RPBE predicts that ordered Si-for-Ga substitution (1 per 8 Ga sites) in gallium(III) arsenide (GaAs) in F-43m, cubic (cell formula Ga7SiAs8, SG F-43m, charge 0, tensile axis [111], other σij = 0) has a true stress σ at a tensile strain of 15% of 8.74 GPa and a true stress σ at a tensile strain of 17.5% of 8.48 GPa.
DFT (r2SCAN) predicts that ordered Ge-for-Si substitution (1 per 8 Si sites) in elemental silicon (Si) in Fd-3m, cubic (cell formula Si7Ge, SG P-43m, charge 0, tensile axis [111], other σij = 0) has a true stress σ at a tensile strain of 1% of 1.86 GPa, a true stress σ at a tensile strain of 2.5% of 4.58 GPa, a true stress σ at a tensile strain of 5% of 8.82 GPa, a true stress σ at a tensile strain of 7.5% of 12.6 GPa, a true stress σ at a tensile strain of 10% of 15.7 GPa and a true stress σ at a tensile strain of 12.5% of 18.2 GPa.
DFT (r2SCAN) gives aluminium nitride (AlN) in P63mc, hexagonal (wurtzite, uniaxial strain perpendicular to the (11-20) plane, in-plane lattice parameters fixed) a true stress σ at a tensile strain of 1.2% of 4.79 GPa, a true stress σ at a tensile strain of 3% of 11.4 GPa, a true stress σ at a tensile strain of 6% of 21.3 GPa, a true stress σ at a tensile strain of 9% of 29.7 GPa, a true stress σ at a tensile strain of 12% of 36.7 GPa and a true stress σ at a tensile strain of 15% of 42.2 GPa.
DFT (r2SCAN) predicts that tantalum mononitride (TaN) in P-6m2, hexagonal (WC-type, uniaxial strain perpendicular to (11-20), lateral lattice parameters fixed) has a true stress σ at a tensile strain of 1.2% of 7.77 GPa, a true stress σ at a tensile strain of 3% of 18.4 GPa, a true stress σ at a tensile strain of 6% of 33.7 GPa, a true stress σ at a tensile strain of 9% of 45.7 GPa, a true stress σ at a tensile strain of 12% of 55.0 GPa and a true stress σ at a tensile strain of 15% of 62.0 GPa.